RPBE//r2SCAN+rVV10 run on α-cristobalite SiO2(101) terminated by 4.9 non-geminal single silanol groups per nm², reaction O-Hf(NEtMe)(OH)2* + H2O → O-Hf(OH)3* + HNEtMe (co-reactant's ligand exchange; following O-H* + Hf(NEtMe)4 → O-Hf(NEtMe)3* + HNEtMe and then O-Hf(NEtMe)3* + H2O → O-Hf(NEtMe)2(OH)* + HNEtMe and then O-Hf(NEtMe)2(OH)* + H2O → O-Hf(NEtMe)(OH)2* + HNEtMe; the grafted Hf is bonded to one O and one OH of the surface), in-plane supercell area 1.63 nm² (remark: not checked against measurements) finished: ΔE_ads before reaction (negative if bound) = -0.09 eV, energy of the separated products relative to the separated reactants = -0.74 eV, energy change from separated reactants to products still adsorbed on the surface = -0.77 eV, product desorption energy = 0.03 eV
HSE06-D3(BJ)//r2SCAN+rVV10 run on hydrogen-covered silicon (001) 2×1 surface, reaction GeH4(g) + H* → GeH3* + H2(g) (exchange with a surface group; the molecule's Ge atom gives one of its own H atoms to the leaving group, and takes the surface's) at a surface Si atom, in-plane supercell area 2.36 nm² (remark: not checked against measurements) finished: ΔE_ads before reaction (negative if bound) = -0.30 eV, energy of the separated products relative to the separated reactants = -0.41 eV, energy change from separated reactants to products still adsorbed on the surface = -0.46 eV, product desorption energy = 0.05 eV
RPBE//r2SCAN+rVV10 run on pristine Pt(111) surface, etch step HCl(g) → Cl (on 3 Pt) + H (on 1 Pt) (HCl breaking its H-Cl bond), 1.07 nm² slab cell (remark: not checked against measurements; its electronic state is in doubt) finished: adsorption energy of the reactant in the initial state, negative when bound = 0.19 eV, E(product) − E(separated reactants) = -0.19 eV
rev-vdW-DF2//r2SCAN+rVV10 run on Si0.5Ge0.5(100)-(2×1), with one H on each dimer atom, etch step (*Ge)GeF3 + HF(g) → *GeH + GeF4(g) (HF breaking the last Ge-Ge back bond; once the site has reacted with 2 HF), 1.22 nm² cell (remark: not checked against measurements; one random arrangement of the alloy) finished: adsorption energy of the reactant in the initial state, negative when bound = -0.39 eV, ΔE (separated reactants → separated products) = 0.52 eV, reaction energy with products still adsorbed, relative to the separated reactants = 0.26 eV, E_des of the gaseous product = 0.26 eV
HSE06-D3(BJ)//r2SCAN+rVV10 run on bare (10-10) surface of AlN, etch step CH3F(g) → CH3 (on 1 N) + F (on 1 Al) (CH3F breaking its C-F bond), A_cell = 0.93 nm² (remark: not checked against measurements) finished: energy of adsorption before reaction (negative = favourable) = -0.89 eV, E(product) − E(separated reactants) = -3.74 eV
HSE06-D3(BJ)//r2SCAN+rVV10 with a CCSD(T) cluster correction run on β-Si3N4(0001) with 6.0 × 10¹⁴ NH2/cm² and 6.0 × 10¹⁴ NH/cm², etch step (*N)2(*NH)Ge(NH2) + HF(g) → (*N)2(*NH)GeF + NH3(g) (HF replacing NH2; Ge in place of the reacting Si atom), A_cell = 1.50 nm² (remark: not checked against measurements) finished: energy of adsorption before reaction (negative = favourable) = -0.63 eV, ΔE_rxn with reactants and products at infinite separation = -0.52 eV, relative energy of the adsorbed product state (separated reactants = 0) = -0.84 eV, desorption energy of the gas-phase product = 0.32 eV
rev-vdW-DF2//r2SCAN+rVV10 run on clean Ge(001)-(2×1) under −3.0% biaxial strain, reaction SiH3CH3(g) → SiH2CH3* + H* (dissociative adsorption) at the two atoms of one dimer (bare Ge and bare Ge), in-plane supercell area 2.41 nm² (remark: not checked against measurements) finished: ΔE_ads before reaction (negative if bound) = -0.39 eV, energy of the product relative to the separated reactants = -1.21 eV
r2SCAN+rVV10 run on CuCl (110), ligand transfer Cl* + Hacac → acac* + HCl, which hands acac to a top Cu atom (originally bonded to 3 Cl), 1.60 nm² slab cell (remark: not checked against measurements; the whole slab distorted, so it may not be the real surface) finished: adsorption energy of the reactant in the initial state, negative when bound = -0.91 eV, reaction energy with products still adsorbed, relative to the separated reactants = 0.60 eV, energy of the separated products relative to the separated reactants, in the most stable surface configuration found = 0.63 eV
r2SCAN+rVV10 run on amorphous Al2O3 with 7.2×10¹⁴ F atoms/cm², ligand transfer F* + SiHCl(CH3)2 → Cl* + SiHF(CH3)2, which hands Cl to a top Al atom (originally bonded to 2 O and 2 F), 1.11 nm² slab cell (remark: not checked against measurements; one patch of a glass that a learned potential made; the surface is metastable, as it has a lower form) finished: adsorption energy of the reactant in the initial state, negative when bound = -0.88 eV, ΔE (separated reactants → separated products) = -0.16 eV, reaction energy with products still adsorbed, relative to the separated reactants = -0.57 eV, E_des of the gaseous product = 0.41 eV
ωB97M-V//r2SCAN+rVV10 run on hydroxylated m-HfO2(-111), OH_t = 2.3 nm⁻² and OH_br = 2.3 nm⁻² (t = terminal, br = bridging), reaction O-MoO2Cl* + H2O → O-MoO2(OH)* + HCl (co-reactant's ligand exchange; following O-H* + MoO2Cl2 → O-MoO2Cl* + HCl; the grafted Mo is bonded to two O of the surface), in-plane supercell area 1.31 nm² (remark: not checked against measurements) finished: ΔE_ads before reaction (negative if bound) = -1.42 eV, energy of the separated products relative to the separated reactants = 0.24 eV, energy change from separated reactants to products still adsorbed on the surface = -0.02 eV, product desorption energy = 0.26 eV
rev-vdW-DF2//r2SCAN+rVV10 run on bare Cu(111), etch step CCl4(g) → CCl3 (on 3 Cu) + Cl (on 3 Cu), where the CCl3 is held only through its Cl, with no bond from its C to the surface (CCl4 breaking its C-Cl bond), 0.88 nm² cell (remark: not checked against measurements) finished: adsorption energy of the reactant in the initial state, negative when bound = -0.35 eV
RPBE//r2SCAN+rVV10 run on otherwise H-covered 4H-SiC(0001), reaction C2H4(g) → C2H4* (addition to dangling bonds; one C atom bonds to the bare site) at a bare Si atom, a neighbouring Si bears H, 0.98 nm² cell (remark: not checked against measurements) finished: ΔE_ads before reaction (negative if bound) = 0.12 eV, energy of the product relative to the separated reactants = -0.20 eV